With rev-vdW-DF2, we obtain for rhombohedral GeBiSbSe₄ [R3m] an electron effective mass m* of 0.17 m_e.

With PBE+D3(BJ), we obtain for HfZrS3Se [Pm] (remark: doubtful) an electron effective mass m* of 0.54 m_e.

Calculations on rhombohedral MgZnGeSiO₆ [R3] with PBE yield an electron effective mass m* of 0.32 m_e.

Calculations on monoclinic Li₂TaNbO₆ [C2] with LDA yield an electron effective mass m* of 1.31 m_e.

With r2SCAN+rVV10, we obtain for In3Ga3AlBN8 [Cm] an electron effective mass m* of 0.14 m_e.

With PBEsol, we obtain for SnGe3S2Te2 [Pm] an electron effective mass m* of 0.17 m_e.

With PBE, we obtain for Mg3CdZn4Se8 [P3m1] an electron effective mass m* of 0.12 m_e.

Calculations on monoclinic ScCu₂InO₄ [C2/m] with LDA yield an electron effective mass m* of 0.51 m_e.

With LDA, we obtain for monoclinic BiSbS₃ [P2₁/m] an electron effective mass m* of 0.20 m_e.

With WC, we obtain for a 2D sheet of CdMnBr₄ an electron effective mass m* of 0.99 m_e.

Calculations on In3AlGa2N6 [P31m] with PBE yield an electron effective mass m* of 0.09 m_e.

Calculations on KNa2SbS4 [I-42m] with r2SCAN+D3(BJ) (remark: doubtful) yield an electron effective mass m* of 0.93 m_e.

Calculations on a 2D sheet of trigonal ordered GaTe₀.₅Se₀.₅ [P3̄m1] (2 layers thick) with PBE+D4 yield an electron effective mass m* of 0.13 m_e.

With GLLB-SC, we obtain for zinc-blende InP [F-43m] an electron effective mass m* of 0.08 m_e. Experimentally, it has an electron mass of 0.079 m_e (band edge).

With r2SCAN+rVV10, we obtain for a 2D sheet of 6R-plumbous iodide (1 ML) an electron effective mass m* of 0.28 m_e.

Calculations on monoclinic Mg₅Zn₂O₇ [C2/m] with PBEsol yield an electron effective mass m* of 0.31 m_e.